Within r2SCAN on HSE06 geometries, the Li–Fe complex (Li(Ga)–Fe(Ga)) in gallium nitride (charge +1, spin 3, about Cs symmetry, nucleus: Ga with 4 N at 1.93 to 1.95 Å, 4.54 Å from the atom with the most spin, mean of 2 alike) (remark: may be spin-contaminated) is found to have a ⁶⁹Ga quadrupole coupling constant of 12.0 MHz and a Voronoi spin population of the atom of -0.006 electrons.
Within RPBE at r2SCAN's lattice, the Zn–S complex (Zn(Ga)–S(O)) in beta-gallium oxide [C2/m] (charge +3, at a 6-fold site of Ga and a 4-fold site of O, C1 but nearly Cs symmetry, local vibrational mode: the 2nd highest of 2, an asymmetric O-S-O stretch) (remark: its lab check passed, but had no case like this) is found to have an ω_harm of 853 cm⁻¹.
Within PBEsol, the band of the In-O stretch of O bonded to In and Mo (mixed with the Mo-Cl stretch of Cl bonded to Mo; one mode per cell) at the reacting site after the step O-H* + MoO2Cl2 → O-MoO2Cl* + HCl on hydroxylated bixbyite In₂O₃(111) surface with 3.4 bridging OH/nm² (1.8 nm² per periodic cell) (remark: not checked against measurements; noisy force constants; the product may have lower forms; rough, from few k-points) is found to have an I_IR per cell (in-plane, x + y) of 9.4 km/mol.
The Ti–Ca complex (Ti(Zr)–Ca(Zr)) in monoclinic zirconia [P2₁/c] (-1 charge state, S = 1/2, symmetry close to C1) was studied in r2SCAN on HSE06 geometries (remark: this charge is never the stable one), where its summed spin population Σρ(Ca) equals 0.01 electrons, its summed spin population Σρ(O) equals 1.04 electrons, its summed spin population Σρ(Ti) equals -0.02 electrons and its summed spin population Σρ(Zr) equals -0.03 electrons.
Within PBEsol, the band of the bend of NH bonded to two Si (the lower in wavenumber of 2 such; one mode per cell) at the reacting site after the step N-H* + MoF6 → N-MoF5* + HF on β-Si3N4(0001) with 6.0 NH2 and 6.0 NH per nm² (1.5 nm² cell) (remark: not checked against measurements; other bonds also changed, which the equation doesn't show; the product may have lower forms) is found to have an infrared intensity per cell for polarization perpendicular to the surface of 0.1 km/mol.
The removal of one surface atom as Ti(g) on rearranged form of bare C54-TiSi2(001), after adsorbing 23.0 F per nm² (1.57 nm² cell) was studied in r2SCAN+rVV10 (remark: not checked against measurements; a rebuilt layer, which a real surface needn't reach; an upper bound; r2SCAN+rVV10's magnetism here may be an artefact), where its removal energy at the easiest site found, with any ligands taken from the surface equals 6.88 eV.
Within HSE06 on r2SCAN geometries, a Zn atom (bonded to 4 O; 3.75 Å from the defect) at an O vacancy holding one H (charge +1; as H on metal; the missing O was bonded to 3 In and 2 Zn; nearest metals Zn at 1.9 Å, In at 2.1 Å, In at 2.5 Å, In at 2.7 Å and Zn at 2.7 Å) in amorphous In-Zn oxide (In:Zn = 1:2) (remark: such values missed their lab check; a learned potential made the glass) is found to have a ⁶⁷Zn quadrupolar coupling constant C_Q of 23.2 MHz.
An O atom (bonded to 4 Zn at 1.92 to 2.17 Å) in amorphous In-Zn oxide (In:Zn = 1:5) (defect-free, quenched sample 4) was studied in r2SCAN with semicore states (remark: such values missed their lab check; a learned potential made the glass), where its C_Q (e²qQ/h) of ¹⁷O equals 1.02 MHz.
Within RPBE at r2SCAN's lattice, the N–N complex (N(O)–N(O)) in cubic yttrium oxide (defect charge +3, C1 point symmetry) is found to have a bond length r(N–N) in the defect center of 1.191 Å.
Within HISS, O on N's site next to interstitial H in wurtzite AlN [P63mc] (net spin 0 μB at charge +2 and 1 μB at charge +1, in a metastable form at charge +2) (remark: one charge is never the lowest (negative U); the pair isn't bound at some charges; this method missed its lab check) is found to have a double donor level (2+/+) above E_v of 3.96 eV and a double donor level (2+/+) below E_c of 2.66 eV.
Within HISS, a missing Ga atom near the Al₂O₃/Ga-terminated GaAs(001) interface (0.8 Å into the GaAs from interface 1, the upper cation-terminated (001) face of GaAs against Al2O3, at a site bonded to 2 As + 2 O, Fermi level at the VBM of GaAs, against α-Ga) (remark: one site in one model; a hybrid's energy for a metal is a doubtful reference; not checked against measurements) is found to have a formation energy of the 0 charge state of 3.87 eV, a formation energy of the -1 charge state of 4.02 eV, a formation energy of the -2 charge state of 5.34 eV and a formation energy of the -3 charge state of 6.88 eV.
Within r2SCAN+rVV10, an isolated W atom on Pt(111) precovered with 1/4 monolayer of N (remark: the program warned about an electronic state; the added element's arrangement is assumed) is found to have an adatom–N bond length (shortest) at the lowest-barrier diffusion transition state of 1.92 Å, a perpendicular height at the transition state for the most favourable hop, referenced to the clean surface's highest atom of 0.50 Å, a net atomic charge from Bader analysis at the saddle of the easiest hop of 1.69 e and a Hirshfeld spin moment (absolute value) of the diffusing adatom at the top of the lowest hopping barrier of 0.00 μ_B.
the reaction Al(Me-amd)Cl2* → Al(Me-amd)Cl* + Cl* on Al/Cu-terminated θ-CuAl2(101) (Me-amd: N,N'-dimethylacetamidinate) was studied in harmonic transition-state theory on optB88-vdW//rev-vdW-DF2 (remark: the same calculation in rev-vdW-DF2 missed its lab check on barriers; an earlier saddle may be higher; no saddle was found on the path), where its decadic logarithm of the forward rate coefficient in s⁻¹ at 200 °C equals 12.6, its decadic logarithm of the forward rate coefficient in s⁻¹ at 300 °C equals 12.9, its decadic logarithm of the forward rate coefficient in s⁻¹ at 400 °C equals 13.1, its log10 of the reverse rate constant in s⁻¹ at 300 °C, per site at unit coverages equals 13.1 and its log10 of the reaction probability per gas-surface collision at 300 °C equals 0.0.
gaseous Fe(chd)(CO)3 (name: tricarbonyl(1,3-cyclohexadiene)iron) was studied in binary-encounter-Bethe (BEB) theory on Hartree-Fock orbitals with an ωB97M-V threshold (remark: not checked against measurements; its ionization threshold is unsure), where its ⟨σ_ion v⟩ for Maxwellian electrons at kT_e = 2 eV equals 6.4e-16 m³/s, its ⟨σ_ion v⟩ for Maxwellian electrons at kT_e = 3 eV equals 4.2e-15 m³/s, its ⟨σ_ion v⟩ for Maxwellian electrons at kT_e = 5 eV equals 2.5e-14 m³/s and its ⟨σ_ion v⟩ for Maxwellian electrons at kT_e = 10 eV equals 1.4e-13 m³/s.
Interstitial Zn in gallium arsenide (defect charge +1, spin moment 1 μ_B, 1×10²⁰ defects per cm³, phonon-electron scattering not included) was studied in PBEsol (partly with r2SCAN force constants) + T-matrix and Boltzmann transport (remark: the same calculation in r2SCAN missed its lab check on dopants that give free carriers; the defect's scattering is probably a little low; leaves out scattering by the defect's spin or reorientation; from a small supercell, whose images affect the defect strongly), where its phonon thermal conductivity at 200 K equals 30.8 W/mK, its phonon thermal conductivity at 400 K equals 17.0 W/mK and its phonon thermal conductivity at 600 K equals 11.7 W/mK.
An O atom (neighbours Ga at 1.81 Å (which has 4 O), Ga at 1.82 Å (4 O)) in a-In–Ga–Zn–O with cation ratio In:Ga:Zn = 1:3:2 (defect-free, melt-quenched sample 5, broadened by 1 eV, energy scale aligned to the experimental peak of ZnO) was studied in r2SCAN with half a core hole (remark: such values missed their lab check; a learned potential made the glass), where its O K-edge absorption onset at a cross section of 0.25 Mb equals 531.75 eV, its intensity-weighted mean energy of the O K-edge absorption (528–548 eV) equals 538.66 eV, its O K-edge NEXAFS peak position (1st of 3) equals 535.8 eV, its O K-edge absorption peak energy (2nd of 3 peaks) equals 542.0 eV and its energy of the 3rd of 3 absorption maxima at the oxygen K edge equals 545.2 eV.